Within HSE06 + spin-orbit coupling, holes in MgZnSnF₆ [P312, trigonal] is found to have a max. power factor/τ (T = 300 K) of 8.6 ×10¹⁰ W/(m K² s), a max. power factor/τ (T = 600 K) of 24 ×10¹⁰ W/(m K² s) and a max. power factor/τ (T = 900 K) of 38 ×10¹⁰ W/(m K² s).

Within r2SCAN+rVV10 and r2SCAN, HfSnS₄ [P2/m, monoclinic] is found to have a ν of the strongest IR band of 161 cm^-1, an integrated molar absorption coefficient of the strongest IR band of 1385 km/mol, a summed IR intensity ΣI_IR of 3260 km/mol and a highest polar longitudinal optical phonon frequency of 342 cm^-1.